DFT results

crystal  space group  case  theory  (+/0) charge transition level above the VBM [eV]  (+/0) charge transition level below the CBM [eV]
tetragonal B<sub>2</sub>AsP  P-4m2  P-site O (O<sub>P</sub>)  r2SCAN with HSE06 band edges  0.53  1.28